[PBEsol ΔSCF on r²SCAN geometries] a-SiO2 between two W(110) contacts (1.8 extra O/nm²), Si atom (bonded to 2 O at 1.62 to 1.76 Å and 2 W at 2.36 to 2.85 Å; 1.9 Å into the amorphous SiO2 from the electrode's outer plane) in a stack (remark: atoms' shifts narrowly missed their lab check; one small model of the interface; the stack has a lower, rebuilt form; the shift's zero is unsure by a few tenths of an eV; the frozen core made Si's shifts 12% too large in test molecules): Si 2p CLS vs. mean BE in a-SiO2 at 3–5.5 Å from the metal = -2.31 eV, initial-state part of the Si 2p XPS chemical shift, measured from the mean peak position 3–5.5 Å away from the metal in the amorphous SiO2 = -0.76 eV, Si 2p final-state shift vs. the mean BE in a-SiO2 at 3–5.5 Å from the metal = -1.55 eV
[r²SCAN ΔSCF on HSE06 geometries] SiO2/Si3N4 (model 2), Si atom (bonded to 4 O at 1.60 to 1.64 Å; 5.1 Å into the amorphous SiO2 from the interface) in a stack (remark: atoms' shifts narrowly missed their lab check; one small model of the interface; the frozen core made Si's shifts 12% too large in test molecules; includes this model's interface dipole): core-level shift (CLS) of Si 2p from its mean binding energy at interior sites of the amorphous Si3N4 = 1.75 eV
[HSE06 ΔSCF on r²SCAN geometries] diamond cubic elemental silicon, Sb–N complex (Sb(Si)–N(i)), charge 0, atom: Si with 1 N at 1.79 Å, 3 Si at 2.27 to 2.34 Å and 1 Sb at 2.78 Å, 1.8 Å from the defect (remark: such values missed their lab check; one k-point can split like atoms by about 0.3 eV; the frozen core may make Si's shifts 10 to 20% too large): Si 2p binding energy shift with respect to the pristine bulk = 0.37 eV
[r²SCAN ΔSCF] β-trisilicon tetranitride, N-site vacancy (VN), charge -1, on the N site with 3 Si at 1.73 to 1.74 Å, atom: Si with 3 N at 1.73 to 1.80 Å, 1.7 Å from the defect (remark: such values missed their lab check; the frozen core may make Si's shifts 10 to 20% too large): Si 2p binding energy shift with respect to the pristine bulk = -1.88 eV, Si 2p BE shift due to initial-state effects, relative to the perfect lattice = -1.35 eV, screening contribution to the Si 2p binding-energy shift with respect to the pristine crystal = -0.53 eV
[r²SCAN ΔSCF on HSE06 geometries] a-HfO2-coated a-SiO2, Si atom (bonded to 1 H at 1.46 Å and 3 O at 1.60 to 1.64 Å; bonded to the added H; 1.0 Å into the amorphous SiO2 from the interface) at interstitial H (charge -1; 2.3 Å into the amorphous SiO2 from the interface) in a stack (remark: atoms' shifts narrowly missed their lab check; one small model of the interface; the frozen core made Si's shifts 12% too large in test molecules): ΔBE (Si 2p, same atom, with defect minus without) = -1.37 eV
[HSE06 ΔSCF] atomistic model 2 of SiO2 on the basal planes of 4H-SiC, Si atom (bonded to 4 C at 1.80 to 1.91 Å; 1.8 Å from the defect's centre; 1.4 Å into the 4H-SiC from the interface at the C face (000-1) of 4H-SiC) at a C dangling bond (backed by three Si) (charge -1; 0.8 Å into the 4H-SiC from the interface at the C face (000-1) of 4H-SiC) in a stack (remark: atoms' shifts narrowly missed their lab check; one small model of the interface; the frozen core made Si's shifts 12% too large in test molecules): Si 2p BE shift (reference: mean peak position inside defect-free 4H-SiC) = -0.79 eV
[PBEsol ΔSCF on HSE06 geometries] SiO2 on Si0.75Ge0.25(001) strained to Si, Si atom (bonded to 3 Si at 2.36 to 2.38 Å and 1 Ge at 2.38 Å; 2.6 Å from the defect's centre; 3.2 Å into the Si0.75Ge0.25 from the interface) at interstitial H (charge -1; 3.4 Å into the Si0.75Ge0.25 from the interface) in a stack (remark: atoms' shifts narrowly missed their lab check; one small model of the interface; the alloy is an ordered stand-in; the frozen core made Si's shifts 12% too large in test molecules): ΔBE (Si 2p, same atom, with defect minus without) = -0.48 eV, Si 2p core-level shift in the initial-state approximation, with respect to the same atom in the absence of the defect = -0.45 eV, ΔEB^final(Si 2p), screening term only, vs. the same atom without the defect = -0.03 eV
[r²SCAN ΔSCF on HSE06 geometries] SiO2 film on the Si(110) substrate, Si atom (bonded to 4 O at 1.58 to 1.74 Å; 2.3 Å from the defect's centre; 2.4 Å into the amorphous SiO2 from the interface) at interstitial H (charge +1; 1.3 Å into the amorphous SiO2 from the interface) in a stack (remark: atoms' shifts narrowly missed their lab check; one small model of the interface; the frozen core made Si's shifts 12% too large in test molecules; includes this model's interface dipole): Si 2p core-level binding-energy shift ΔEB from the average peak position inside the pristine silicon = 4.92 eV
[PBEsol ΔSCF on HSE06 geometries] o-phase Hf0.5Zr0.5O2(100) on an amorphous SiO2 layer, Si atom (bonded to 4 O at 1.60 to 1.63 Å; 0.6 Å into the amorphous SiO2 from the interface) in a stack (remark: atoms' shifts narrowly missed their lab check; one small model of the interface; the alloy is an ordered stand-in; the frozen core made Si's shifts 12% too large in test molecules): core-level shift (CLS) of Si 2p from its mean binding energy at interior sites of the amorphous SiO2 = -0.87 eV, Si 2p binding energy shift without final-state screening, measured from the average line inside the amorphous SiO2 = -0.34 eV, core-hole screening contribution to the Si 2p shift with respect to the average line in the interior of the amorphous SiO2 = -0.53 eV
[r²SCAN ΔSCF on HSE06 geometries] Si4O5N2 on Si(001), Si atom (bonded to 2 O at 1.62 to 1.66 Å and 2 Si at 2.43 to 2.48 Å; 4.4 Å from the defect's centre; 0.5 Å into the Si from the interface) at interstitial H (charge +1; 0.9 Å into the Si from the interface) in a stack (remark: atoms' shifts narrowly missed their lab check; one small model of the interface; the frozen core made Si's shifts 12% too large in test molecules): ΔBE (Si 2p, same atom, with defect minus without) = 0.26 eV
[r²SCAN ΔSCF on HSE06 geometries] a-Y2O3-coated a-SiO2, Si atom (bonded to 4 O at 1.60 to 1.63 Å; 6.2 Å into the amorphous SiO2 from the interface) in a stack (remark: atoms' shifts narrowly missed their lab check; one small model of the interface; the frozen core made Si's shifts 12% too large in test molecules): core-level shift (CLS) of Si 2p from its mean binding energy at interior sites of the amorphous SiO2 = -0.01 eV
[r²SCAN ΔSCF] cubic diamond (carbon), Si–C complex (Si(C)–C(i)), charge -2, atom: Si with 5 C at 1.74 to 1.95 Å, part of the defect (remark: such values missed their lab check; the frozen core may make Si's shifts 10 to 20% too large): Si 2p XPS chemical shift vs. Si on the C site (q = 0) = -2.49 eV, initial-state contribution to the Si 2p core-level shift relative to substitutional Si on the C site in charge state 0 = -2.29 eV, final-state contribution to the Si 2p core-level shift relative to Si on the C site in charge state 0 = -0.20 eV
[HSE06 ΔSCF] amorphous SiO2 on amorphous InGaZnO4 (model 2), Si atom (bonded to 3 O at 1.64 to 1.67 Å and 1 Si at 2.49 Å; 1.5 Å from the defect's centre; 5.5 Å into the amorphous SiO2 from the interface) at an O vacancy (charge 0; 4.4 Å into the amorphous SiO2 from the interface) in a stack (remark: atoms' shifts narrowly missed their lab check; one small model of the interface; the frozen core made Si's shifts 12% too large in test molecules): Si 2p chemical shift from the average binding energy in the bulk-like region of the amorphous SiO2 in the absence of the defect = -0.78 eV
[r²SCAN ΔSCF] monoclinic indium gallium zinc oxide (InGaZnO4) (space group P2/m, no. 10), Si–O complex (Si(Ga)–O(i)), Ga and Zn ordered in rows, charge -1, on the O site with 2 Ga at 1.89 to 1.90 Å and 2 Zn at 1.99 to 2.34 Å, atom: Si with 5 O at 1.66 to 1.87 Å, part of the defect (remark: such values missed their lab check; the frozen core may make Si's shifts 10 to 20% too large): Si 2p XPS chemical shift vs. Si on the Ga site (q = +1) = -1.33 eV, initial-state contribution to the Si 2p core-level shift relative to substitutional Si on the Ga site in charge state +1 = -1.23 eV, final-state contribution to the Si 2p core-level shift relative to Si on the Ga site in charge state +1 = -0.10 eV
[r²SCAN ΔSCF on HSE06 geometries] HfO2/SiO2/Si(001), Si atom (bonded to 4 O at 1.62 to 1.64 Å; 2.4 Å into the amorphous SiO2 from the Si/SiO2 interface at the channel's lower face) in a stack (remark: atoms' shifts narrowly missed their lab check; one small model of the interface; the frozen core made Si's shifts 12% too large in test molecules; includes this model's interface dipole): Si 2p BE shift (reference: mean Si⁰ peak position inside the Si layer) = 3.97 eV
[r²SCAN ΔSCF on HSE06 geometries] polar-oriented Al0.25Ga0.75N with Si3N4 overlayers, Si atom (bonded to 4 N at 1.67 to 1.90 Å; 3.3 Å from the defect's centre; 0.4 Å into the amorphous Si3N4 from the interface at the N face (000-1) of Al0.25Ga0.75N) at an N vacancy (charge +1; 1.4 Å into the amorphous Si3N4 from the interface at the N face (000-1) of Al0.25Ga0.75N) in a stack (remark: atoms' shifts narrowly missed their lab check; one small model of the interface; atoms move off their sites; the frozen core made Si's shifts 12% too large in test molecules): Si 2p chemical shift from the average binding energy in the bulk-like region of the amorphous Si3N4 in the absence of the defect = 0.18 eV